Task: estimate the DFT-r2SCAN result for La3OsO8 (P-1).
Answer: largest spin moment within a sphere 0.36 μB

Task: estimate the r2SCAN+rVV10 result for the Mössbauer hyperfine parameters of 119Sn in TlNpSnSe₃ (P2₁/m, #11).
Answer: isomer shift against CaSnO3 or SnO2 (Sn) 2.87 mm/s, quadrupole splitting (Sn) 0.85 mm/s, field gradient Vzz (Sn) -9.61 ×10²¹ V/m² and field gradient's asymmetry (Sn) 0.65